Q: What does DFT (r2SCAN) give for a Zn atom (bonded to 4 O; 3.10 Å from the defect) at interstitial H (charge -1; as H on metal; nearest metals Zn at 1.5 Å, Zn at 1.8 Å, Zn at 2.1 Å, Zn at 2.7 Å and Zn at 3.1 Å) in amorphous oxide of In and Zn in the atomic ratio 1:3 (remark: not checked against measurements; a learned potential made the glass; usually not the lowest form at this charge; without the cell's charged background, about 0.2 eV higher per unit of positive charge; with the core hole its sign may differ)?
A: The initial-state Zn 1s binding-energy shift (relative to its element's mean in the defect-free film) is -0.27 eV and the initial-state Zn 1s binding-energy shift (relative to the same atom without the defect) is 0.10 eV.

Task: estimate the DFT (r2SCAN) result for a Zn atom (bonded to 4 O; 2.89 Å from the defect) at interstitial H (charge -1; as a hydroxyl; nearest metals Ga at 2.2 Å, Ga at 2.5 Å, Zn at 2.6 Å, Zn at 2.6 Å and Zn at 2.9 Å) in amorphous oxide of Ga and Zn in the atomic ratio 1:5 (remark: not checked against measurements; a learned potential made the glass; it may ionize in a larger cell; metals trap two of the electrons, and in HSE06 such forms are almost never as stable as charge +1; without the cell's charged background, about 0.2 eV higher per unit of positive charge; with the core hole its sign may differ).
Answer: initial-state Zn 1s binding-energy shift (relative to its element's mean in the defect-free film) 0.19 eV and initial-state Zn 1s binding-energy shift (relative to the same atom without the defect) -0.08 eV

Q: What does DFT (r2SCAN) give for a Zn atom (bonded to 4 O; 3.96 Å from the defect) at interstitial H (charge +1; as a hydroxyl; nearest metals Zn at 2.2 Å, Ga at 2.5 Å, Zn at 2.5 Å, Zn at 2.9 Å and Ga at 3.0 Å) in amorphous oxide of Ga and Zn in the atomic ratio 1:2 (remark: not checked against measurements; a learned potential made the glass; without the cell's charged background, about 0.2 eV higher per unit of positive charge; with the core hole its sign may differ)?
A: The initial-state Zn 1s binding-energy shift (relative to its element's mean in the defect-free film) is -0.28 eV and the initial-state Zn 1s binding-energy shift (relative to the same atom without the defect) is 0.14 eV.

Task: estimate the DFT (r2SCAN) result for a Zn atom (neighbours O at 1.92, 1.92, 2.03 and 2.23 Å; nearest metal In at 3.08 Å; 2.61 Å from the defect) at an O vacancy (charge +2; the missing O was bonded to 1 In, 1 Ga and 2 Zn; nearest metals In at 2.2 Å, Zn at 2.3 Å, Ga at 2.5 Å, Zn at 2.6 Å and In at 3.6 Å) in amorphous indium gallium zinc oxide with an atomic ratio of In:Ga:Zn = 3:2:1 (remark: not checked against measurements; a learned potential made the glass; includes a lasting rearrangement of the glass; without the cell's charged background, about 0.2 eV higher per unit of positive charge; with the core hole its sign may differ).
Answer: initial-state Zn 1s binding-energy shift (relative to its element's mean in the defect-free film) 0.74 eV and initial-state Zn 1s binding-energy shift (relative to the same atom without the defect) 0.61 eV